Simulation summary

Within rev-vdW-DF2, the reaction CH$_3$CH$_2$OH* + F* → CH$_3$CH$_2$O* + HF* on the Mo(110) surface is found to have an O–H distance in the transition state, breaking bond of 1.83 angstrom, a H···F distance in the TS geometry (bond making) of 0.97 angstrom, an absolute value of the transition-state imaginary frequency, frozen slab of 196 cm⁻¹, a net adsorbate charge at the transition state from Bader analysis of -0.72 e and a change in forward activation energy on including zero-point energy of -0.06 eV.